compound  symmetry  system  functional  formation energy per atom [eV per atom]
Li₅AlO₄  Pmmn  -  GGA-PBEsol  -2.2
(H3O)KSO4  P21/c  -  r2SCANh  -1.5
Sr₂IrNbO₆  P2₁/m  -  r²SCAN  -2.6
KVSb  P4/nmm  -  r²SCAN  -0.4
KSi₂N₃  C2/c  -  r²SCAN  -1.1
CaTi₂O₄  Cmcm  -  r2SCAN+U  -3.3
CsIOCl₂  Pba2  -  r2SCAN+rVV10  -1.0
K₆S₅  P31m  -  HSEsol  -1.0
KAuS₂  Pbam  without spin polarization  r²SCAN  -0.7
BaLu₃O₄N  Cmc2₁  -  GGA-PBE  -2.9
Tl₃PS₄  P6₃  -  r²SCAN  -0.5
RaFe₄S₇  P1  -  r²SCAN  -0.9